Calculated properties

We ran r²SCAN on the (013) MgFeIr surface (Imma) and found that its work function is 4.14 eV.
When the (011) Ca<sub>2</sub>Pd<sub>2</sub>Ag surface (Immm) is calculated with r²SCAN, the surface energy is 0.97 J/m2.